## cubic Ti₃GaC [Pm3̄m], neutral carbon vacancy (V(C)), 40-atom cell
DFT (PBEsol) results
DOS within ~0.4 eV of E_F: 0.767 states/eV per atom

## cubic ZrRh₂Cu [Fm3̄m], neutral zirconium vacancy (V(Zr)), 32-atom cell
hybrid DFT (HSE06) results
DOS within ~0.4 eV of E_F: 0.488 states/eV per atom

## orthorhombic YSc₂Cu [Cmcm]
DFT (r2SCAN) results
DOS within ~0.4 eV of E_F: 0.995 states/eV per atom

## Co3NiSe4S4 [C2/m]
hybrid DFT (HSE06) results
DOS within ~0.4 eV of E_F: 0.339 states/eV per atom